First-principles data

parallel-stacked bilayer MgBr2 in the AbC BcA configuration (site order: bottom to top, uppercase = anion) was studied in r2SCAN+rVV10 (remark: not checked against measurements; the conduction edge is a shallow state that may depend on the vacuum's width), where its conduction band edge at Γ with respect to the vacuum level above the slab equals -2.197 eV, its fraction of the CBM probability density in layer 1 from the bottom equals 50 % and its fraction of the CBM probability density in layer 2 from the bottom equals 50 %.

A Zn atom (neighbours O at 2.01, 2.06, 2.13 and 2.21 Å; H at 1.64 Å; nearest metal Ga at 2.86 Å; 1.64 Å from the defect) at an O vacancy with one H 2.9 Å away (charge -1; as H on metal; the missing O was bonded to 2 In, 1 Ga and 1 Zn; the metals nearest to the vacant site are Ga at 1.4 Å, In at 2.0 Å, In at 2.2 Å, Zn at 2.4 Å and Ga at 3.2 Å) in amorphous indium gallium zinc oxide with an atomic ratio of In:Ga:Zn = 3:1:1 was studied in HSE06 ΔSCF on r2SCAN geometries (remark: not checked against measurements; a learned potential made the glass; the structure isn't a minimum in HSE06; it may ionize in a larger cell; metals trap two of the electrons, and in HSE06 such forms are almost never as stable as charge +1; without the cell's charged background, about 0.2 eV higher per unit of positive charge), where its Zn 2p XPS binding energy shift vs. the mean over Zn atoms in the defect-free film equals -0.02 eV.

an O vacancy with added N near the interface of SiO2 on the polar faces of 4H-SiC (0.9 Å into the amorphous SiO2 from interface 1, the Si face, (0001), of 4H-SiC against SiO2) was studied in TASK (remark: one site in one model; one charge is only metastable; its rebonding leaves an atom further out short of a bond; the same calculation in HSE06 missed its lab check), where its +2/+1 trap level above the valence band edge of 4H-SiC equals -0.53 eV and its +1/0 trap level above the valence band edge of 4H-SiC equals -0.72 eV.

Hf-site La adjacent to interstitial H in ordered Hf0.5Zr0.5O2 (Pc, monoclinic) (polar orthorhombic phase, Hf and Zr in alternate (001) planes, charge +1, spin 1/2, about C1 symmetry, nucleus: La with 8 O at 2.30 to 2.94 Å and 1 H at 2.92 Å, part of the defect, 2.31 Å from the atom with the most spin) was studied in PBEsol on HSE06 geometries (remark: a lower, rearranged state exists; the isotropic part lacks core polarization), where its ¹³⁹La Fermi contact hyperfine coupling equals 83.6 MHz and its axial component T of the ¹³⁹La A-tensor (A∥ = a_iso + 2T) equals 53.6 MHz.

Within PBEsol, a single Sn atom adsorbed on monolayer hexagonal BN (remark: the same calculation in r2SCAN+rVV10 missed its lab check on barriers) is found to have a lowest hopping diffusion barrier of 0.263 eV.

Within r2SCAN + T-matrix and Boltzmann transport, In-site La in bixbyite diindium trioxide (Ia-3, cubic) (1 × 10²⁰ cm⁻³ defects in the +2 charge state on C2 indium sites, excluding phonon scattering by free carriers) (remark: this method missed its lab check on dopants that give free carriers; the defect's scattering is probably a little low; rough, as an atom is too loosely held to be harmonic) is found to have a thermal conductivity (lattice part, 200 K) of 9.91 W/(m K), a thermal conductivity (lattice part, 400 K) of 5.99 W/(m K) and a thermal conductivity (lattice part, 600 K) of 4.54 W/(m K).

Within r2SCAN-D4/SMD//B3LYP-D4, aqueous acid attack by H3O⁺ on cluster-modeled AlN (AlF2(H2O)-NHAl(OH)2(H2O)) with hydrolytic Al-N bond rupture (3 additional explicit water molecules, 1 M etchant, hydrolysis) (remark: this method missed its lab check; the change with temperature is unreliable; the metal has fewer neighbors than in many solids, so may react far more easily than its film; the metal may hold too few waters; ωB97M-V's barriers on metals are below measured ones; forms with a further bridge, which can be much lower, were left out) is found to have a log10 of the per-bond transition state theory rate in s⁻¹ at 80 °C in 1 M etchant of 3.4 and a log10 of the per-bond transition state theory rate in s⁻¹ at 160 °C in 1 M etchant of 5.3.

Within r2SCAN+rVV10 on rev-vdW-DF2 geometries, an ordered monolayer of the carboxylic acid C12H22O2 (R-COOH → RCOO* + ½ H2, R = undec-10-enyl) on clean Cu(100) (coverage 3.94 molecules nm⁻², 1 per surface cell) (remark: not checked against measurements) is found to have a per-molecule reaction energy ΔEr (from the uncoated surface and gaseous reactant, ΔEr < 0 favorable) of -2.04 eV and a work function of the surface without the monolayer of 4.69 eV.

Within HSE06 on r2SCAN geometries, an O atom (bonded to 1 In and 2 Ga; 3.09 Å from the defect) at interstitial H (charge +1; as a hydroxyl; nearest metals Ga at 2.5 Å, In at 2.6 Å, Ga at 2.7 Å, In at 2.9 Å and Ga at 2.9 Å) in amorphous indium gallium zinc oxide with an atomic ratio of In:Ga:Zn = 2:3:1 (remark: such values missed their lab check; a learned potential made the glass) is found to have a NQCC C_Q for ¹⁷O of 5.83 MHz.

Al(dmap)(CH3) adsorbed on Al-terminated NiAl(100) (dmap: 1-dimethylamino-2-propoxide) was studied in rev-vdW-DF2 (remark: some starts fell apart, so it may be short-lived), where its shortest Al-Al bond length at the adsorbate/surface interface equals 2.54 angstrom, its shortest O–Al bond length between adsorbate and surface equals 1.91 angstrom, its aluminum–carbon bond length in the adsorbate equals 1.99 angstrom, its longest carbon-carbon bond length in the adsorbate equals 1.54 angstrom, its aluminum–oxygen bond length in the adsorbate equals 1.90 angstrom and its carbon–oxygen bond length in the adsorbate equals 1.45 angstrom.

Ge on P's site in zinc-blende GaP (F-43m) (net spin 1 μB at charge 0 and 0 μB at charge -1) was studied in HISS (remark: such values missed their lab check), where its vertical photoluminescence energy for electron capture at charge 0 equals 1.83 eV and its vertical valence-band-to-defect transition energy, initial charge 0 equals 0.71 eV.

Within rev-vdW-DF2, the band of the antisymmetric C-H stretch of CH3 bonded to Si (2 modes per cell) at the reacting site after the step SiH3CH3(g) → SiH2CH3* + H* (at the two atoms of one dimer (bare Si and bare Si)) on clean Si0.5Ge0.5(001) (2 × 1) (cell area 2.5 nm²) (remark: the product may have lower forms) is found to have an avg. bond length (stretching bonds) of 1.102 angstrom.

Si at the coherently matched interface of an h-BN bilayer with Cu(111) (Γ = 1/0.66 atoms/nm², 1:1 interface supercell, twisted by 0°, BN lattice strained 0.7% and 0.7%) was studied in r2SCAN+rVV10 (remark: not checked against measurements; an idealized interface, with no sites tried inside the BN; includes a transfer of charge that parted faces wouldn't have), where its free-surface segregation energy of a substitutional solute in bulk copper, segregated to the BN fracture surface (negative if bound) equals 4.45 eV.

the reaction of Ti(CH3)Cl3 with H2O2 to form Ti(OOH)Cl3 and CH4 in the gas phase was studied in PBE0-D3(BJ)//ωB97X-D3(BJ) (remark: the same calculation in ωB97M-V missed its lab check on activation energies), where its enthalpy of activation at 298 K (singlet pathway, from separated reactants) equals 22.5 kJ mol⁻¹.

Sb_4/ZrN(100) (clean surface) (unreacted adsorbed state) was studied in r2SCAN+rVV10 (remark: this method missed its lab check; the program warned about an electronic state), where its E(heaped or upright) − E(flat-lying) equals 0.76 eV.

Within HSE06 (relaxed in HSE06), Cl on O's site in amorphous In-Zn oxide (In:Zn = 1:1) (at an O site originally bonded to Zn at 1.95 Å, In at 2.05 Å, In at 2.11 Å) (remark: a learned potential made the glass; not checked against measurements; one site in one model; includes a lasting rearrangement of the glass) is found to have a Fermi level, counted upwards from the conduction band minimum, at which the ion takes two electrons and parts into a neutral O vacancy and a distant ion (charge +1) of 0.77 eV.